Calculated properties

Task: estimate the PBEsol on HSE06 geometries result for P on Si's site next to a vacancy of Si in 4H-SiC [P63mc] (4H polytype, charge -2, spin 1/2, on the hexagonal site of Si and the quasi-cubic site of Si, about C1 symmetry).
Answer: total spin population on the C atoms 0.93 electrons, total spin population on the P atoms 0.00 electrons and total spin population on the Si atoms 0.07 electrons

Q: What does HSE06 hybrid DFT give for the C(O)–Ga(Si) center in α-quartz silica [P3221] (q = 0, S = 1/2, approximately C1 symmetry)?
A: The total spin population on the C atoms is 0.76 electrons, the total spin population on the Ga atoms is 0.01 electrons, the total spin population on the O atoms is 0.19 electrons and the total spin population on the Si atoms is 0.04 electrons.

Task: estimate the r²SCAN on HSE06 geometries result for the v(C)–H(i) center in diamond (carbon) (defect charge 0, electron spin 3/2, point symmetry close to C_3v) (remark: a state with opposed spins is lower; not HSE06's ground state).
Answer: total spin population on the C atoms 2.82 electrons and total spin population on the H atoms 0.18 electrons

Task: estimate the r²SCAN on HSE06 geometries result for C on Si's site in beta-Si3N4 [P63/m] (charge -3, spin 1/2, about C1 symmetry) (remark: this charge is never the stable one).
Answer: total spin population on the C atoms 0.69 electrons, total spin population on the N atoms 0.22 electrons and total spin population on the Si atoms 0.09 electrons